Calculated properties

r²SCAN+rVV10 predicts that Ba6S5 (C2/m) has a resistivity times mean free path along worst axis of 62.4 ×10⁻¹⁶ Ω m² and a spin polarisation of current of -1 %.
DFT-r2SCAN gives Sr2Pd3As3 (Immm) a resistivity times mean free path along worst axis of 42.7 ×10⁻¹⁶ Ω m².